Q: What does DD-PBE0 + transition-state theory with r2SCAN prefactors give for O vacancy in a-InGaZnO₄ (quench rate 3 K/ps) (168-atom sample no. 1) (remark: a learned potential made the glass; not checked against measurements)?
A: The log10 D0 (cm²/s), q = +2, 100–400 °C is -0.6.

Task: estimate the HSE06 (relaxed in HSE06) + transition-state theory with r2SCAN prefactors result for O-site vacancy in 1:1 In:Ga amorphous oxide (cation atomic ratio) (180-atom sample no. 6) (remark: a learned potential made the glass; not checked against measurements).
Answer: log10 D0 (cm²/s), q = +2, 100–400 °C -0.2

Q: What does HSE06 (relaxed in HSE06) + transition-state theory with r2SCAN prefactors give for interstitial hydrogen in amorphous indium gallium zinc oxide (In:Ga:Zn = 4:2:3) (168-atom sample no. 3) (remark: a learned potential made the glass; the activation energy is too high, to judge by measurements; corrected for the glass's own relaxation)?
A: The log10 D0 (cm²/s), q = +1, 100–400 °C is -0.9.

Task: estimate the HSE06 (relaxed in HSE06) + transition-state theory with r2SCAN prefactors result for O-site vacancy in 3:1 In:Ga amorphous oxide (cation atomic ratio) (180-atom sample no. 8) (remark: a learned potential made the glass; not checked against measurements; corrected for the glass's own relaxation).
Answer: log10 D0 (cm²/s), q = +2, 100–400 °C 0.6